First-principles data

Calculations on LaMg2Au4In in #166 with r2SCAN yield a spectral width of the hyperbolic regime of 0.00 eV and an absorptive part ε_2 of the interband dielectric function averaged from 800 to 2500 nm of 43.

With r²SCAN+rVV10, we obtain for Cs2NpSnTe4 in #10 a m_e* of 4.10 m₀.

Calculations on V6FeRu5 in Immm with r2SCAN yield a nearest-neighbour V–Fe distance of 2.53 Å and a nearest-neighbour V–Ru distance of 2.56 Å.

As measured, ThIrSi3 (I4mm) has a band gap of 0 eV (tI10, a metal, no gap). Calculations on ThIrSi3 in I4mm with r2SCAN yield a computed SOC-corrected band gap of 0.00 eV.

With r2SCAN, we obtain for Pd8Al2Ge in C2/m a real part of the dielectric function at 633 nm of -5.3 and an optical dielectric constant (imaginary part, 633 nm) of 17.

Calculations on BaTeSe in Amm2 with r²SCAN+rVV10 yield a nearest-neighbour Te–Se distance of 2.71 Å, a d_NN(Te–Te) of 3.12 Å and a nearest-neighbour Ba–Se distance of 3.27 Å.

Calculations on Sr3Rh2P in #167 with r2SCAN yield a nearest-neighbour Rh–P distance of 2.23 Å and a nearest-neighbour Sr–Rh distance of 3.16 Å.

Calculations on CaPtZn2Ga in #44 with r2SCAN yield an E_form of -0.56 eV atom⁻¹.

With HSE06, we obtain for UVSe3 in Pnma a computed smallest valence-to-conduction band separation at the same k-point of 1.19 eV.

Calculations on NaYbCl4 in P2/c with r²SCAN+rVV10 shifted to the HSE06 gap yield a static refractive index n(0) of 1.69, an electronic dielectric constant of 2.85, an index of refraction n for 589 nm light of 1.73, a birefringence in the long-wavelength limit of 0.045, an optical birefringence at 589 nm of 0.060 and an Abbe value of 17.

Calculations on Hf4BC2 in #63 with r2SCAN yield an unscreened Drude plasma frequency ħω_p of 3.03 eV, a minimum Drude plasma frequency over polarization directions of 2.35 eV, a lowest volume plasmon energy E_p of 19.93 eV, an α_s (opaque sample) of 50 %, a T_vis of a 10 nm film of 29 % and a spectral width of the hyperbolic regime of 0.00 eV.

With r2SCAN, we obtain for Gd2Re2Si2B in #12 a total magnetic moment per atom of 2.04 μB per atom.